Calculated properties

Crystal; Symmetry; System; Theory; Remark; Result
reaction Ru(PhEt)(chd)* + O* → Ru(chd)* + cyclo[C(CH2CH3)CH(O)CHCHCHCH]* on Ru(10-15) precovered with 5.9 O per nm²; -; 1.69 nm² cell, PhEt: ethylbenzene, chd: 1,3-cyclohexadiene; optB88-vdW//rev-vdW-DF2; "the same calculation in rev-vdW-DF2 missed its lab check on clean surfaces' barriers; the layer rearranges into a higher form than its reference, and a lower one may exist; the search may have missed a lower arrangement of the layer; the clean surface's value is doubtful; the barrier may be too low, as DFT didn't follow the whole path; the clean surface was searched harder than the layer; only an estimate, as no saddle converged; the clean surface's cell may differ in width"; coverage-induced shift of the transition-state energy from its clean-surface value, both relative to the gas phase 1.65 eV
hydroxylated monoclinic HfO2(-111), with 2.3 terminal OH and 2.3 bridging OH per nm², after 3.1 exchanges per nm² of OH for Cl; -; one impact of a neutral 25 eV Ar atom, incident along the normal, on a line that passes 0.33 Å from Hf 1.4 Å below the top and 1.66 Å from O 0.9 Å below the top, slab at 0 K, depths below the host's highest atom, negative above it; r2SCAN molecular dynamics; one trajectory, not a mean; "instantaneous penetration depth of the projectile at 38 fs -0.35 Å; instantaneous penetration depth of the projectile at 47 fs -0.96 Å; instantaneous penetration depth of the projectile at 56 fs -1.59 Å; instantaneous penetration depth of the projectile at 65 fs -2.22 Å; instantaneous penetration depth of the projectile at 83 fs -3.50 Å; instantaneous penetration depth of the projectile at 92 fs -4.14 Å"
cubic yttria; Ia-3; substitutional Zr impurity at the Y site complexed with a substitutional Si impurity at the Y site (Zr_Y–Si_Y), charge +1, spin 1/2, on the Y site with 6 O at a mean 2.28 Å and the Y site with 6 O at a mean 2.28 Å, about C1 symmetry, nucleus: O with 1 Si at 1.66 Å, 2 Y at 2.49 to 2.66 Å and 1 Zr at 2.76 Å, 2.76 Å from the atom with the most spin; r2SCAN on HSE06 geometries; "this charge is never the stable one; in a test radical the isotropic part was over 25% off the all-electron value"; "¹⁷O Fermi contact term -41.9 MHz; axial component of the ¹⁷O hyperfine tensor, (A∥ − A_iso)/2 -2.50 MHz"
interstitial H in non-crystalline In-W oxide of metal ratio In:W = 5:1; -; S1 (165-atom structural model); DFT-HSE06; "a learned potential made the glass; the activation energy is too high, to judge by measurements on In-Ga-Zn oxides"; migration energy for long-range transport measured from the global-minimum site, charge state +1 1.38 eV
Al3Ru2; I4/mmm; substitutional W impurity at the Ru site (W_Ru), chemical potentials bounded by the elemental phases or spontaneous vacancy formation, competing compounds not considered; DFT-r2SCAN; not checked against measurements; "solution energy of W under Ru-rich conditions, relative to bulk W 2.52 eV; solution energy of W under Al-rich conditions, relative to bulk W 0.60 eV"
baddeleyite (zirconium dioxide); -; substitutional Zn impurity at the Zr site (Zn_Zr), charge -1, spin 1/2, about C1 symmetry, nucleus: O with 2 Zr at 2.08 to 2.13 Å and 1 O at 2.39 Å, with the most spin; r2SCAN on HSE06 geometries; this charge is never the stable one; "¹⁷O NQCC -12.0 MHz; Voronoi spin population of the atom 0.693 electrons"
EtCpH adsorbed on Al/Ru-terminated RuAl(110); -; EtCpH: 1-ethylcyclopentadiene; RPBE//rev-vdW-DF2; the same calculation in rev-vdW-DF2 missed its lab check; "E_ads (negative if bound) -0.51 eV; formation energy w.r.t. CH4(g) + H2(g) 7.44 eV"
wurtzite gallium nitride; P6_3mc; substitutional Mg impurity at the Ga site complexed with a substitutional Li impurity at the Ga site (Mg_Ga–Li_Ga), N↑ − N↓ equivalent to 1 μB at q = 0 and 2 μB at q = -1, higher-lying local minimum at q = -1; DD-r2SCAN; such values missed their lab check; "E_rel (q = 0, from the q = -1 geometry) 1.05 eV; S (q = 0, from the q = -1 geometry) 37; effective harmonic phonon energy of the q = 0 potential energy curve in the 0/-1 configuration coordinate diagram 26 meV; E_rel (q = -1, from the q = 0 geometry) 1.09 eV; S (q = -1, from the q = 0 geometry) 36; effective harmonic phonon energy of the q = -1 potential energy curve in the 0/-1 configuration coordinate diagram 28 meV"